PrPd2Al (101) (#62)
functional: RPBE
non-dissociative H2S adsorption energy with the RPBE functional: -0.43 eV